Simulation summary

| Crystal | Space group | Case | Theory | Substitution energy [eV] |
|---|---|---|---|---|
| HfTaCN | P3m1 | boron substitutional on carbon (BC), 1 in 9 | PBEsol | 0.93 |
| ε-titanium monoxide | - | lithium substitutional on titanium (LiTi) (3-fold site), 1 in 18 | r2SCAN+rVV10 | 1.65 |